Calculated properties

rhombohedral LiCo₃Fe₃Si₂Ge₂ (R3m, No. 160) by PET-OMat-S (machine-learned potential) → arithmetic mean of the Voigt and Reuss shear moduli 75.51 GPa, aggregate Young's modulus Y (VRH) 195.3 GPa, elastic stiffness constant C11 284.4 GPa, elastic stiffness constant C12 120.2 GPa, elastic stiffness constant C13 77.48 GPa, elastic stiffness constant C33 301.2 GPa
monoclinic intermetallic CoCu₂ (C2/m, No. 12) by MEAM (force field) → arithmetic mean of the Voigt and Reuss shear moduli 59.60 GPa, aggregate Young's modulus Y (VRH) 160.3 GPa, polycrystalline Poisson's ratio ν (Hill average) 0.345, vL (polycrystal) 5.353 km/s, transverse elastic wave velocity in the polycrystal 2.603 km/s, elastic Debye temperature θD 383.5 K
tetragonal Li₃PSe₄ (I4̄2m, No. 121) by SevenNet-0+D3(BJ) (machine-learned potential) → arithmetic mean of the Voigt and Reuss shear moduli 4.43 GPa, aggregate Young's modulus Y (VRH) 12.59 GPa, elastic stiffness constant C11 36.47 GPa, elastic stiffness constant C12 24.16 GPa, elastic stiffness constant C13 24.51 GPa, elastic stiffness constant C33 25.82 GPa
rhombohedral GaAl₄P₃Sb₂ (R3m, No. 160) by SevenNet-0+D3(BJ) (machine-learned potential) → arithmetic mean of the Voigt and Reuss shear moduli 22.20 GPa, aggregate Young's modulus Y (VRH) 59.89 GPa, elastic stiffness constant C11 103.1 GPa, elastic stiffness constant C12 49.55 GPa, elastic stiffness constant C13 43.95 GPa, elastic stiffness constant C33 114.7 GPa
tetragonal intermetallic Ga₂AlBi₃ (I4̄m2, No. 119) by MACE-MPA-0 (machine-learned potential) → arithmetic mean of the Voigt and Reuss shear moduli 17.74 GPa, aggregate Young's modulus Y (VRH) 47.03 GPa, elastic stiffness constant C11 73.01 GPa, elastic stiffness constant C12 25.33 GPa, elastic stiffness constant C13 37.36 GPa, elastic stiffness constant C33 59.17 GPa
rhombohedral Cd₂Zn₂SnGe₃O₁₂ (R3, No. 146) by MACE-MPA-0 (machine-learned potential) → arithmetic mean of the Voigt and Reuss shear moduli 32.08 GPa, aggregate Young's modulus Y (VRH) 85.44 GPa, elastic stiffness constant C11 246.5 GPa, elastic stiffness constant C12 105.8 GPa, elastic stiffness constant C13 20.35 GPa, elastic stiffness constant C33 96.01 GPa
Ti4Ta2MoWSi8 (Amm2) by PET-MAD-S 1.6 (machine-learned potential) → arithmetic mean of the Voigt and Reuss shear moduli 72.32 GPa, aggregate Young's modulus Y (VRH) 188.5 GPa, maximum zone-centre phonon frequency ω_max of the modelled cell 421.8 cm^-1, mixing enthalpy with respect to Pmm2 Ti₂TaMoSi₄ and Pmm2 Ti₂TaWSi₄ 1.739 meV/atom, polycrystalline Poisson's ratio ν (Hill average) 0.303, vL (polycrystal) 5.867 km/s
Sn2SeS3 (R-3m) by SevenNet-l3i5 (machine-learned potential) → arithmetic mean of the Voigt and Reuss shear moduli 17.75 GPa, aggregate Young's modulus Y (VRH) 45.07 GPa, mixing enthalpy with respect to Fd3̄m SnS₂ and Fd3̄m SnSe₂ 6.112 meV/atom, polycrystalline Poisson's ratio ν (Hill average) 0.270, vL (polycrystal) 3.540 km/s, transverse elastic wave velocity in the polycrystal 1.988 km/s
orthorhombic intermetallic FeCoPdNi (Pmmm, No. 47) by MACE-MPA-0 (machine-learned potential) → arithmetic mean of the Voigt and Reuss shear moduli 90.74 GPa, aggregate Young's modulus Y (VRH) 233.3 GPa, polycrystalline Poisson's ratio ν (Hill average) 0.285
Hf2Zr2C3N (R-3m) by PET-MAD-S 1.6 (machine-learned potential) → arithmetic mean of the Voigt and Reuss shear moduli 155.7 GPa, aggregate Young's modulus Y (VRH) 377.9 GPa, elastic stiffness constant C11 423.8 GPa, elastic stiffness constant C12 114.2 GPa, elastic stiffness constant C13 124.5 GPa, elastic stiffness constant C33 402.5 GPa
monoclinic WMoSe₃Te (C2/m, No. 12) by MACE-MPA-0+D3(BJ) (machine-learned potential) → arithmetic mean of the Voigt and Reuss shear moduli 35.03 GPa, aggregate Young's modulus Y (VRH) 88.68 GPa, polycrystalline Poisson's ratio ν (Hill average) 0.266
RuCoSi2 (P4/mmm) by MACE-MPA-0 (machine-learned potential) → arithmetic mean of the Voigt and Reuss shear moduli 88.17 GPa, aggregate Young's modulus Y (VRH) 238.0 GPa, elastic stiffness constant C11 392.5 GPa, elastic stiffness constant C12 190.6 GPa, elastic stiffness constant C13 195.4 GPa, elastic stiffness constant C33 429.4 GPa
trigonal intermetallic Au₅CuSn₆ (P3̄m1, No. 164) by MACE-MPA-0 (machine-learned potential) → arithmetic mean of the Voigt and Reuss shear moduli 15.96 GPa, aggregate Young's modulus Y (VRH) 44.58 GPa, elastic stiffness constant C11 89.79 GPa, elastic stiffness constant C12 68.64 GPa, elastic stiffness constant C13 54.29 GPa, elastic stiffness constant C33 111.8 GPa
orthorhombic gallium aluminum phosphide Ga₄AlP₅ (Imm2, No. 44) by PET-MAD-S 1.6 (machine-learned potential) → arithmetic mean of the Voigt and Reuss shear moduli 48.81 GPa, aggregate Young's modulus Y (VRH) 121.3 GPa, polycrystalline Poisson's ratio ν (Hill average) 0.243, HV (empirical estimate) 7.371 GPa, vL (polycrystal) 6.172 km/s, transverse elastic wave velocity in the polycrystal 3.598 km/s
GaFe3O6 (R3) by PET-OMat-S (machine-learned potential) → arithmetic mean of the Voigt and Reuss shear moduli 83.20 GPa, aggregate Young's modulus Y (VRH) 217.5 GPa, maximum zone-centre phonon frequency ω_max of the modelled cell 628.0 cm^-1, mixing enthalpy with respect to R3̄c Fe₂O₃ and R3̄c Ga₂O₃ -3.283 meV/atom, polycrystalline Poisson's ratio ν (Hill average) 0.307, vL (polycrystal) 7.518 km/s
InAl3P2Sb2 (Pmm2) by PET-MAD-S 1.6 (machine-learned potential) → arithmetic mean of the Voigt and Reuss shear moduli 31.39 GPa, aggregate Young's modulus Y (VRH) 80.23 GPa, maximum zone-centre phonon frequency ω_max of the modelled cell 377.6 cm^-1, polycrystalline Poisson's ratio ν (Hill average) 0.278, HV (empirical estimate) 4.740 GPa, vL (polycrystal) 5.043 km/s
rhombohedral In₅Sb₄Bi (R3m, No. 160) by SevenNet-l3i5 (machine-learned potential) → arithmetic mean of the Voigt and Reuss shear moduli 11.44 GPa, aggregate Young's modulus Y (VRH) 31.22 GPa, elastic stiffness constant C11 54.63 GPa, elastic stiffness constant C12 30.86 GPa, elastic stiffness constant C13 29.35 GPa, elastic stiffness constant C33 59.12 GPa
tetragonal tantalum niobium telluride TaNbTe₈ (P422, No. 89) by PBE → arithmetic mean of the Voigt and Reuss shear moduli 19.11 GPa, aggregate Young's modulus Y (VRH) 47.85 GPa, polycrystalline Poisson's ratio ν (Hill average) 0.252, vL (polycrystal) 2.886 km/s, transverse elastic wave velocity in the polycrystal 1.662 km/s, elastic Debye temperature θD 174.8 K
tetragonal BaCa₃F₄Cl₄ (I4mm, No. 107) by PBE → arithmetic mean of the Voigt and Reuss shear moduli 14.59 GPa, aggregate Young's modulus Y (VRH) 39.15 GPa, maximum zone-centre phonon frequency ω_max of the modelled cell 351.1 cm^-1, mixing enthalpy with respect to P4/nmm CaFCl and P4/nmm BaFCl 36.26 meV/atom, polycrystalline Poisson's ratio ν (Hill average) 0.342, vL (polycrystal) 4.248 km/s
In5As3Sb2 (R3m) by MACE-MPA-0+D3(BJ) (machine-learned potential) → arithmetic mean of the Voigt and Reuss shear moduli 17.09 GPa, aggregate Young's modulus Y (VRH) 45.95 GPa, elastic stiffness constant C11 79.63 GPa, elastic stiffness constant C12 37.93 GPa, elastic stiffness constant C13 32.02 GPa, elastic stiffness constant C33 80.40 GPa
orthorhombic platinum palladium germanide PtPdGe₂ (Pmc2₁, No. 26) by PET-OMAD-S (machine-learned potential) → arithmetic mean of the Voigt and Reuss shear moduli 50.60 GPa, aggregate Young's modulus Y (VRH) 136.0 GPa, polycrystalline Poisson's ratio ν (Hill average) 0.344, vL (polycrystal) 4.285 km/s, transverse elastic wave velocity in the polycrystal 2.089 km/s, elastic Debye temperature θD 277.3 K
CaAl2PbSi (P3m1) by PET-OMat-S (machine-learned potential) → arithmetic mean of the Voigt and Reuss shear moduli 5.45 GPa, aggregate Young's modulus Y (VRH) 15.74 GPa, elastic stiffness constant C11 69.14 GPa, elastic stiffness constant C12 47.48 GPa, elastic stiffness constant C13 33.48 GPa, elastic stiffness constant C33 57.23 GPa
tetragonal Ba₂Ti₂S₅O (I4/mmm, No. 139) by MACE-MPA-0 (machine-learned potential) → arithmetic mean of the Voigt and Reuss shear moduli 43.05 GPa, aggregate Young's modulus Y (VRH) 108.8 GPa, maximum zone-centre phonon frequency ω_max of the modelled cell 457.6 cm^-1, polycrystalline Poisson's ratio ν (Hill average) 0.263, vL (polycrystal) 5.568 km/s, transverse elastic wave velocity in the polycrystal 3.157 km/s
Zr3Ta2C5 (R-3m) by PET-OMAD-S (machine-learned potential) → arithmetic mean of the Voigt and Reuss shear moduli 161.8 GPa, aggregate Young's modulus Y (VRH) 398.7 GPa, polycrystalline Poisson's ratio ν (Hill average) 0.232, vL (polycrystal) 6.913 km/s, transverse elastic wave velocity in the polycrystal 4.083 km/s, elastic Debye temperature θD 589.9 K
orthorhombic intermetallic MnFe₂Ni₃ (Pmmm, No. 47) by MEAM (force field) → arithmetic mean of the Voigt and Reuss shear moduli 56.25 GPa, aggregate Young's modulus Y (VRH) 152.3 GPa, polycrystalline Poisson's ratio ν (Hill average) 0.354, vL (polycrystal) 5.513 km/s, transverse elastic wave velocity in the polycrystal 2.619 km/s, elastic Debye temperature θD 387.9 K
rhombohedral indium gallium aluminum oxide In₂GaAlO₆ (R3, No. 146) by SevenNet-0 (machine-learned potential) → arithmetic mean of the Voigt and Reuss shear moduli 67.85 GPa, aggregate Young's modulus Y (VRH) 177.8 GPa, elastic stiffness constant C11 296.9 GPa, elastic stiffness constant C12 140.1 GPa, elastic stiffness constant C13 89.18 GPa, elastic stiffness constant C33 211.3 GPa
monoclinic Pt₂GeCO₂ (Pc, No. 7) by PBEsol → arithmetic mean of the Voigt and Reuss shear moduli 46.04 GPa, aggregate Young's modulus Y (VRH) 120.7 GPa, polycrystalline Poisson's ratio ν (Hill average) 0.311, vL (polycrystal) 3.881 km/s, transverse elastic wave velocity in the polycrystal 2.032 km/s
monoclinic In₂Ga₃P₂As₃ (Cm, No. 8) by PET-OMat-S (machine-learned potential) → arithmetic mean of the Voigt and Reuss shear moduli 34.84 GPa, aggregate Young's modulus Y (VRH) 87.26 GPa, maximum zone-centre phonon frequency ω_max of the modelled cell 336.9 cm^-1, mixing enthalpy with respect to Imm2 Ga₅P₂As₃ and Imm2 In₅P₂As₃ 13.16 meV/atom, polycrystalline Poisson's ratio ν (Hill average) 0.252, HV (empirical estimate) 5.261 GPa
NaBiZrTiO6 (Cm) by MACE-MPA-0 (machine-learned potential) → arithmetic mean of the Voigt and Reuss shear moduli 24.43 GPa, aggregate Young's modulus Y (VRH) 64.00 GPa, maximum zone-centre phonon frequency ω_max of the modelled cell 829.2 cm^-1, mixing enthalpy with respect to C2/m NaBiTi₂O₆ and C2/m NaBiZr₂O₆ 2.552 meV/atom, polycrystalline Poisson's ratio ν (Hill average) 0.310, vL (polycrystal) 4.406 km/s
TiTaCoAl3 (Amm2) by MACE-MPA-0 (machine-learned potential) → arithmetic mean of the Voigt and Reuss shear moduli 60.68 GPa, aggregate Young's modulus Y (VRH) 160.6 GPa, polycrystalline Poisson's ratio ν (Hill average) 0.323, vL (polycrystal) 5.830 km/s, transverse elastic wave velocity in the polycrystal 2.979 km/s, elastic Debye temperature θD 403.6 K
tetragonal yttrium scandium nitride YScN₂ (P4/nmm, No. 129) by PBE → arithmetic mean of the Voigt and Reuss shear moduli 129.7 GPa, aggregate Young's modulus Y (VRH) 310.2 GPa, elastic stiffness constant C11 345.9 GPa, elastic stiffness constant C12 75.64 GPa, elastic stiffness constant C13 87.46 GPa, elastic stiffness constant C33 334.9 GPa
monoclinic Al₆As₂PSb₃ (Cm, No. 8) by PET-MAD-S 1.6+D3(BJ) (machine-learned potential) → arithmetic mean of the Voigt and Reuss shear moduli 32.50 GPa, aggregate Young's modulus Y (VRH) 82.86 GPa, maximum zone-centre phonon frequency ω_max of the modelled cell 400.1 cm^-1, mixing enthalpy with respect to R3m Al₂AsSb and R3m Al₂PSb -0.727 meV/atom